{"formula": "tetragonal Nb4Ta3N7", "sg": "I4/mmm, no. 139", "case": "ordered, space group I4/mmm, 19% unlike pairs", "xc": "WC", "remark": "doubtful: it includes the strain energy of another functional's geometry", "ΔEf [eV/atom]": -1.33}
{"formula": "hexagonal NbSiC2", "sg": "P63mc, no. 186", "xc": "rVV10", "computed bandgap [eV]": 0.00}
{"formula": "pyrite-type ZnS2", "xc": "GGA-PBEsol", "softest optical mode frequency at q = 0 (negative if unstable) [cm-1]": 74.52}
{"formula": "trigonal ordered Sc0.5Al0.5N", "sg": "P3m1, no. 156", "case": "in the AlGaN2 lattice", "xc": "GGA-PBE", "remark": "without LO-TO splitting", "highest Γ-point phonon frequency [cm-1]": 757}
{"formula": "rhombohedral NaIF2", "sg": "R-3m, no. 166", "xc": "PBE+SOC", "ΔEf [eV/atom]": -1.79}
{"formula": "orthorhombic Ni5PtMn2", "sg": "Pmmm, no. 47", "case": "uniaxially strained by +2% along [100], zero transverse strain", "xc": "GGA-PBEsol", "mean nearest-neighbor separation [Å]": 2.500, "shortest Pt–neighbor distance in the first coordination shell [Å]": 2.559, "longest Pt bond length in the first coordination shell [Å]": 2.600}
{"formula": "MgHgZn2O4", "sg": "P3m1", "xc": "r²SCAN", "remark": "doubtful: the gap is so narrow that the bands may be crossed or inverted", "computed minimum direct energy gap [eV]": 0.050}
{"formula": "rhombohedral HfZn2GeO6", "sg": "R3, no. 146", "xc": "GGA-PBE", "cell volume per atom [Å³ per atom]": 10.9}
{"formula": "γ′-Fe2Ni2N", "xc": "r²SCAN", "ΔEf [eV/atom]": -0.06}
{"formula": "rhombohedral AlGa2LuO6", "sg": "R3, no. 146", "xc": "HSE06@PBE", "computed minimum direct energy gap [eV]": 5.430}
{"formula": "orthorhombic B3Al2P3As2", "sg": "Imm2, no. 44", "xc": "PET-MAD-S 1.6 (machine-learned potential)", "ΔEf [eV/atom]": -0.23}
{"formula": "orthorhombic Sn2Nb", "sg": "Fddd, no. 70", "case": "uniaxially strained by +1% along [010], zero transverse strain", "xc": "LDA", "mean nearest-neighbor separation [Å]": 2.861, "shortest Nb–neighbor distance in the first coordination shell [Å]": 2.829, "longest Nb bond length in the first coordination shell [Å]": 2.930}
{"formula": "orthorhombic W2Ta", "sg": "Fmmm, no. 69", "xc": "EAM (force field)", "remark": "without LO-TO splitting", "highest Γ-point phonon frequency [cm-1]": 200}
{"formula": "orthorhombic WSnO5", "sg": "Pmc21, no. 26", "case": "uniaxially strained by +2% along [001], zero transverse strain", "xc": "GGA-PBEsol", "remark": "without LO-TO splitting", "highest Γ-point phonon frequency [cm-1]": 1016}
{"formula": "trigonal Ti3Al3C4", "sg": "P3m1, no. 156", "xc": "MACE-MPA-0 (machine-learned potential)", "softest optical mode frequency at q = 0 (negative if unstable) [cm-1]": -41.83}
{"formula": "trigonal WNbS3Se", "sg": "P3m1, no. 156", "xc": "GFN1-xTB (tight binding)", "softest optical mode frequency at q = 0 (negative if unstable) [cm-1]": 12.32}